First-principles data

According to r2SCAN + T-matrix and Boltzmann transport, Cl in an interstitial position (Cl_i) in zincblende SiC (defect charge +1, concentration 1e20 cm⁻³, carrier-phonon scattering not included) (remark: this method missed its lab check on dopants that give free carriers; the defect's scattering is probably a little low; may not be converged in the phonon mesh) has a κL (300 K, massless defect, IFC perturbation only) of 313 W/(m·K). According to HSE06 (partly with r2SCAN force constants) + T-matrix and Boltzmann transport, Ti on Ga's site in ZnInGaO4 in R3m (ordered model, charge +1, no free-carrier scattering, 1e20 defects/cm³) (remark: the same calculation in r2SCAN missed its lab check on dopants that give free carriers; the defect's scattering is probably a little low; the real, disordered material conducts heat much less well) has a κ_lat perpendicular to c at room temperature of 27.4 W/(m·K) and a c-axis lattice thermal conductivity κL at room temperature of 19.2 W/(m·K). According to HSE06 (partly with r2SCAN force constants) + T-matrix and Boltzmann transport, a Pt-for-Al substitution (Pt_Al) in AlN (defect charge -3, with off-site relaxation of Pt, no phonon scattering by electrons or holes, mean over crystal directions) (remark: the same calculation in r2SCAN missed its lab check on dopants that give free carriers; the defect's scattering is probably a little low; rough, as it's largely extrapolated to long waves) has a lattice thermal conductivity at room temperature for a defect concentration of 1 × 10²¹ cm⁻³ of 18.1 W/(m·K). At the HSE06 (partly with r2SCAN force constants) + T-matrix and Boltzmann transport level, an Y-for-In substitution (Y_In) in InAs (zero net charge) (remark: the same calculation in r2SCAN missed its lab check) shows a κL at room temperature with 1 × 10¹⁷ defects/cm³ of 27.2 W/(m·K), a lattice thermal conductivity κL (300 K, 1e18 defects/cm³) of 26.8 W/(m·K), a lattice thermal conductivity at room temperature for a defect concentration of 1 × 10¹⁹ cm⁻³ of 23.8 W/(m·K), a phononic thermal conductivity at room temperature with 1 × 10²⁰ defects per cubic centimeter of 15.1 W/(m·K) and a lattice thermal conductivity at room temperature for a defect concentration of 1 × 10²¹ cm⁻³ of 7.41 W/(m·K).